{"formula": "monoclinic RbLiH2Br2Cl2", "sg": "C2", "case": "+2.4% strain applied along the [010] axis", "xc": "HSE", "electron effective mass [mₑ]": 0.44}
{"formula": "SrZnGe2O6", "sg": "R-3", "xc": "HSE", "electron effective mass [mₑ]": 0.38}
{"formula": "triclinic C6H5BrN2", "sg": "P-1", "case": "under 4 GPa", "xc": "HISS+SOC", "remark": "doubtful", "electron effective mass [mₑ]": 1.60}
{"formula": "C6Cl8O4", "sg": "P-1", "case": "at 3 GPa", "xc": "LDA", "electron effective mass [mₑ]": 4.31}
{"formula": "monoclinic strontium magnesium lead nitride SrMg3PbN4", "sg": "Cm", "xc": "r²SCAN", "electron effective mass [mₑ]": 0.16}
{"formula": "triclinic C5H10N2O7P2", "sg": "P-1", "case": "under 4 GPa", "xc": "r2SCAN+D3(BJ)", "remark": "doubtful", "electron effective mass [mₑ]": 4.26}
{"formula": "Li2Ba2SbBi", "sg": "P-6m2", "case": "+3% shear strain between [0001] and [11-20]", "xc": "HSE", "remark": "doubtful", "electron effective mass [mₑ]": 0.34}
{"formula": "GaBr2", "sg": "C2/m", "case": "at 1.5 GPa", "xc": "LAK", "electron effective mass [mₑ]": 0.38}
{"formula": "neptunium triiodide (NpI3)", "case": "nanosheet", "xc": "EV93", "remark": "doubtful", "electron effective mass [mₑ]": 2.17}
{"formula": "zinc-blende BeSe", "sg": "F-43m", "case": "-3% biaxial strain in the (111) plane", "xc": "GLLB-SC", "electron effective mass [mₑ]": 0.34}
{"formula": "W2Se3Te", "sg": "R3m", "xc": "HSE", "electron effective mass [mₑ]": 0.44}
{"formula": "orthorhombic RhPS", "sg": "Pmn21", "xc": "r²SCAN", "electron effective mass [mₑ]": 0.47}
{"formula": "cubic LiZrRhSn intermetallic", "sg": "F-43m", "xc": "r²SCAN", "electron effective mass [mₑ]": 2.44}
{"formula": "orthorhombic calcium gallium oxide Ca2Ga2O5", "sg": "Ima2", "case": "under biaxial strain of +2% in the (001) plane", "xc": "GGA-PBEsol", "electron effective mass [mₑ]": 0.29}
{"formula": "trigonal PoPBr", "sg": "P3m1", "xc": "LDA (VWN)", "electron effective mass [mₑ]": 0.15}
{"formula": "La2Zr2O7", "sg": "Fd-3m", "case": "+2.4% biaxial strain in the (111) plane, other dimensions held", "xc": "r2SCAN+SOC", "remark": "doubtful", "electron effective mass [mₑ]": 1.09}
{"formula": "monoclinic Cs2SiS3", "sg": "C2/m", "case": "uniaxial strain ∥ [100]: +3%, transverse dimensions constant", "xc": "r²SCAN", "electron effective mass [mₑ]": 1.39}
{"formula": "ferroelectric lithium tantalate", "case": "strained +2.25% in shear between [0001] and [11-20]", "xc": "GGA-PBEsol", "electron effective mass [mₑ]": 0.87}
{"formula": "In5AlP5Sb", "sg": "Pmm2", "xc": "GGA-PBEsol", "remark": "doubtful: the gap is so narrow that the bands may be inverted", "electron effective mass [mₑ]": 0.05}
{"formula": "triclinic C10H5Cl2NO2", "sg": "P-1", "case": "under 3 GPa", "xc": "LDA", "remark": "doubtful", "electron effective mass [mₑ]": 5.12}
{"formula": "monoclinic potassium lead cobalt hydride KPbCoH6", "sg": "Cm", "xc": "LDA", "remark": "doubtful", "electron effective mass [mₑ]": 0.80}
{"formula": "tetragonal Cs2TaOBr5", "sg": "I4mm", "case": "lattice parameters set to Cs2TaOCl5 values", "xc": "GGA-PBEsol", "remark": "doubtful", "electron effective mass [mₑ]": 0.81}
{"formula": "orthorhombic barium copper selenide BaCu2Se2", "sg": "Pnma", "case": "biaxially strained by +2.4% in the (001) plane, cell otherwise fixed", "xc": "r²SCAN", "electron effective mass [mₑ]": 0.17}
{"formula": "triclinic C6H16Ga2Cl4N2", "sg": "P-1", "xc": "r2SCAN+D3(BJ)", "electron effective mass [mₑ]": 1.63}